Computed values

We ran vdW-DF2 on SiF4 adsorbed on bare TiN(100) (coverage 0.86 per nm², intact) and found that its length of the shortest adsorbate-to-surface Si-N bond is 1.72 Å.